Computed values

Compound  Symmetry  System  Theory  Remark  Result  expt.
YTaW4  F-43m  -  LDA  -  average DOS within approximately ±0.4 eV of the Fermi level 0.483 states/eV per atom  -
Mg3Cd4Hg2Zn3S12  P31m  -  GGA-PBEsol  -  theoretical bandgap energy 1.24 eV  -
YSc2Al2N5  Immm  -  GGA-PBEsol  -  cell volume per atom 10.9 Å³ per atom  -
Sc4AlN5  C2/m  -  GGA-PBEsol  without LO-TO splitting  ω_max(Γ) 652 cm^-1  -
BaSi6N8O  Cm  V substituting for Si (next to 3 N and 1 O), 1 in 12  r2SCAN+rVV10  -  net magnetic moment of the simulation cell (spin only) 1 μ_B; largest local magnetic moment (spin contribution) 0.955 μ_B  -
rhombohedral Bi  -  (10-11) facet, thickness t = 11.3 Å  GGA-PBE  -  surface formation energy 0.27 J m-2  Bi (phase not stated): mean surface energy = 0.55 J/m² (523 K)
InAlAsSb  R3m  (11-20) surface, 6.5 Å film  optB88-vdW  -  electron affinity (EA) 4.88 eV  -
TaP  P-6m2  (11-20) surface, 9.9 Å film  r²SCAN  doubtful: it includes the strain energy of another functional's geometry  surface formation energy 2.73 J m-2  -
SnP  I4mm  (100) facet, thickness t = 11.5 Å  GGA-PBEsol  -  average DOS within approximately ±0.2 eV of the Fermi level 0.325 states/eV per atom  -
Tl5RbCl5Br  Pmmm  neutral Br-on-Cl antisite (site 1 of 3), 24-atom cell, from the pure elements  r²SCAN  doubtful: it includes the strain energy of another functional's geometry  E_form 0.19 eV  -
SrZn13  Fm-3c  -  GGA-PBEsol  -  average DOS within approximately ±0.4 eV of the Fermi level 0.159 states/eV per atom  -
AlBAs2  R3m  (11-20) surface, 9.2 Å film  PBE0@PBE  -  electron affinity (EA) 4.00 eV  -
La2ScTl9  P-3m1  -  GGA-PBEsol  -  formation energy from the elements -0.31 eV/atom  -
Bi2Sb2S3Te3  Cm  neutral Te-on-Sb antisite (site 1 of 2), 30-atom cell  PBE+D3(BJ)  -  average displacement of first-nearest-neighbor atoms away from the defect site 0.032 Å; maximum host-atom displacement 0.200 Å  -
Mo2SeS3  Cm  sheet, 1 layer  rev-vdW-DF2  -  theoretical minimum direct energy gap 1.706 eV  -
Ge3Si  C2/m  (100) surface, 13.0 Å film, hydrogen-capped  vdW-DF  -  ionization potential 4.64 eV  -
Cd2SeTe  R3m  As substituting for Se, 1 in 7  PET-OMat-S (machine-learned potential)  -  energy of substitution 1.47 eV  -
AuAg3  P63/mmc  (0001) surface, 9.4 Å film  GGA-PBEsol  -  work function 4.68 eV  -
In3GaN3As  Pm  -  LDA  -  average DOS within approximately ±0.4 eV of the Fermi level 0.109 states/eV per atom  -
Ga2AlSb3  P3m1  neutral Al self-interstitial, supercell size: 24 atoms, reference: pure elements  GGA-PBEsol  doubtful: it includes the strain energy of another functional's geometry  E_form 1.09 eV  -
Ta2BP  R-3m  -  GGA-PBEsol  -  lowest optical-branch frequency at the BZ center (negative for an imaginary mode) 131.6 cm^-1  -
CoCuAs4  P-1  (110) facet, thickness t = 8.7 Å  GGA-PBE  -  surface formation energy 0.44 J m-2  -
3R-CaSi2  R-3m  -  LAK  doubtful  average DOS within approximately ±0.4 eV of the Fermi level 0.128 states/eV per atom  -
MgZn4O5  I-4m2  -  r²SCAN  -  lattice parameter along the a axis 3.228 Å; length of lattice vector c 22.74 Å  -
TiVO4  I-4m2  (100) facet, thickness t = 5.6 Å  r²SCAN  -  total magnetic moment per atom 0.17 μB/atom  -
CaMg2Sb2  P-3m1  (0001) surface, 14.9 Å film  GGA-PBEsol  -  electron affinity (EA) 2.80 eV  -
VTaC2  R-3m  neutral Ta vacancy defect, 28-atom supercell  GGA-PBE  -  average DOS within approximately ±0.4 eV of the Fermi level 0.389 states/eV per atom  -
Sr2HfTiO6  I4/m  -  GGA-PBE  doubtful  hole effective mass mh* harmonically averaged over directions 2.030 m_e  -
Al4P2AsSb  Pmm2  -  PET-OMat-S (machine-learned potential)  -  vt (polycrystal) 3.460 km s⁻¹; elastic-constant Debye temperature TD 399.2 K  -
SnSi2O6  C2  -  r²SCAN  -  cell volume per atom 14.0 Å³ per atom  -
Na4SnO4  P-1  neutral O vacancy defect (site 3 of 4), 36-atom supercell  GGA-PBEsol  -  theoretical largest Eg near the Fermi energy 1.355 eV; theoretical HOMO-LUMO gap 1.355 eV  -
TaAsBr  R3m  free-standing 2D crystal, 1-layer  PET-OMat-S (machine-learned potential)  doubtful: it includes the strain energy of another functional's geometry  formation energy from the elements -0.39 eV/atom  -